Calculated properties

Formula & Space group & Case & Functional & Remark & Result & experiment \\
\hline
HfSiO₄ & Cmmm, no. 65 & - & vdW-DF-cx & - & hole eff. mass (directional harmonic avg.) 1.628 m0 & - \\
InTe & I4/mcm & +3% biaxial strain in the (001) plane & DFT (PBEsol) & without LO-TO splitting & highest Γ-point phonon frequency 182 cm-1 & - \\
PtCuAl₄ & P4/mmm, no. 123 & - & WC & - & near-Fermi-level density of states (DOS, window half-width ≈ 0.2 eV) 0.359 states/eV per atom & - \\
SnWO5 & Pm & -0.5% biaxial strain in the (001) plane & PBE0@PBE & - & computed Eg^dir 3.390 eV & - \\
TaNb₃O₈ & Cmmm, no. 65 & +1% (001) biaxial strain & DFT (PBE) & - & near-Fermi-level density of states (DOS, window half-width ≈ 0.4 eV) 0.452 states/eV per atom; direction-averaged in-plane stress σip (positive for tension) 2.935 GPa & - \\
Ge₃SSeTe & P3m1, no. 156 & -0.75% (11-20) biaxial strain & DFT (PBE) & - & strain-induced change in total energy 0.645 meV/atom; direction-averaged in-plane stress σip (positive for tension) -0.572 GPa & - \\
GaAl₃N₄ & Pm, no. 6 & +1.5% (001) biaxial strain & DFT (PBEsol) & - & strain-induced change in total energy 5.810 meV/atom; direction-averaged in-plane stress σip (positive for tension) 5.815 GPa & - \\
SnSi₃O₈ & R3m, no. 160 & P = 7.5 GPa & HSE06@PBE & - & computed VBM–CBM gap 5.30 eV & - \\
AlGaAs₂ & Cm, no. 8 & 44% unlike-species pairs, Cm ordering & GFN1-xTB (tight binding) & - & V/N 22.8 A^3/atom & - \\
CuInGeSe₄ & I-4, no. 82 & -2% (001) biaxial strain & DFT (r2SCAN) & - & out-of-plane strain normal to (001) 2.340 % & - \\
MgZn2HgSe4 & Pmm2 & -1% biaxial strain in the (001) plane & MACE-MPA-0 (machine-learned potential) & - & V/N 26.0 A^3/atom & - \\
KBr & P6₃/mmc, no. 194 & - & r²SCAN0 & - & computed Eg^dir 6.366 eV & KBr (rock salt, Fm-3m): band gap = 7.4 eV (mostly low-temperature values) \\